According to DFT-PBEsol, monoclinic In2GaAsPSb (#6) (1 + 1 superlattice) has an average distance from P to its 4 nearest neighbors of 2.519 Å and an average distance from As to its 4 nearest neighbors of 2.584 Å.
According to DFT-PBEsol, monoclinic OsAsP (#10) (1 + 1 superlattice) has an average distance from P to its 4 nearest neighbors of 2.394 Å and an average distance from As to its 4 nearest neighbors of 2.425 Å.
At the DFT-PBEsol level, orthorhombic In4AsPSb2 (#17) (2 + 2 superlattice) shows an average distance from P to its 4 nearest neighbors of 2.596 Å.